Computed values

* clean Al(111) surface, surface Al atom (bonded to H and 9 Al; 0.2 Å above the adsorbate-free surface's top heavy atom) beside the adsorbed product of the step NH3 → NH2* + H* (NH3 dissociates at a bond to H), coverage 0.91 per nm²: PBEsol ΔSCF on r2SCAN+rVV10 geometries (remark: its lab check passed, but had no case like this; the product may have lower forms) Al 2p3/2 core-level binding energy relative to E_F (calibrated against one experimental peak) 72.48 eV, E_B(Al 2p3/2) − E_B(substrate Al 2p3/2) -0.16 eV
* amorphous Al2O3 with 7.2 F per nm², surface Al atom (bonded to F and 4 O, and to C of the adsorbate; 1.7 Å below the adsorbate-free surface's top heavy atom) beside intact adsorbed Pt(MeCp)Me3, coverage 0.90 per nm²: HSE06 ΔSCF on r2SCAN+rVV10 geometries (remark: its lab check passed, but had no case like this; one small patch, and a learned potential made the glass; the surface is metastable, as it has a lower form; its calibration, in a metal, may not carry over) Al 2p3/2 binding energy (referenced to the vacuum level of the adsorbate-free surface, calibrated to one measured line) 81.40 eV
* clean AlN(10-10) surface, surface Al atom (bonded to 3 N, and to N of the adsorbate; 0.1 Å below the adsorbate-free surface's top heavy atom; one of 2 alike) beside intact adsorbed N2H4, coverage 1.08 per nm²: HSE06 ΔSCF on r2SCAN+rVV10 geometries (remark: its lab check passed, but had no case like this; its calibration, in a metal, may not carry over) Al 2p3/2 binding energy (referenced to the vacuum level of the adsorbate-free surface, calibrated to one measured line) 77.93 eV